Calculated properties

crystal; symmetry; theory; average volume per atom [Å³/atom]
Ba2GeO4; Pnma; hybrid DFT (HSE06); 17.0